First-principles data

We ran GGA-PBE on anatase TiO$_2$ [I4$_1$/amd] and found that its lattice constant a is 3.806 Å, its lattice constant c is 9.704 Å, its density is 3.773 g/cm³, its mean distance to the nearest neighbour is 1.949 Å and its shortest distance from Ti to another atom is 1.949 Å. Experiment gives TiO2 (I41/amd) a = 3.78, c = 9.51 Å (anatase, single crystal) and a density of 3.84 g/cm³ (anatase, theoretical density). We ran GGA-PBEsol on ordered Hg$_{0.25}$Zn$_{0.75}$S$_{0.5}$Se$_{0.5}$ [Amm2] ((010) biaxial strain, ε = +2%) and found that its lattice constant a is 4.053 Å, its lattice constant b is 7.798 Å, its lattice constant c is 11.50 Å, its density is 5.654 g/cm³, its mean distance to the nearest neighbour is 2.405 Å and its shortest distance from Se to its first shell of neighbours is 2.463 Å.